Calculated properties

formula, space group, case, theory, remark, midgap formation energy [eV]
AgVO3·H2O, Pnma, "H vacancy, in the growth that favours it most", r2SCAN+rVV10 with HSE06 band edges, further charges may be stable, 1.16
pyrochlore bismuth platinate, -, "Bi_Pt, in equilibrium with the host's decomposition products", r2SCAN with HSE06 band edges, -, 1.08
Sr3Co(CN)3, P63/m, "Sr vacancy, in the growth that favours it most", r2SCAN with HSE06 band edges, further charges may be stable, 2.25
GeRhTe, Pbca, "Sb_Te, under the most favorable growth conditions for the defect", r2SCAN with HSE06 band edges, -, 0.44
double perovskite barium indium tantalate, -, "v_O, under the most favorable growth conditions for the defect", r2SCAN with HSE06 band edges, further charges may be stable, 1.56
potassium lithium aluminum phosphide K2LiAlP2, Ibam, "v_Li, under the most favorable growth conditions for the defect", r2SCAN with HSE06 band edges, further charges may be stable, 0.31
Pb4Zr3TiO12, P1, "O vacancy, site 1a at 0.5 0.91 0.01, in the growth that favours it most", r2SCAN with HSE06 band edges, further charges may be stable, 0.82
Mg2C, Fm-3m, "Zn on Mg's site, in the growth that favours it most", r2SCAN with HSE06 band edges, -, 0.79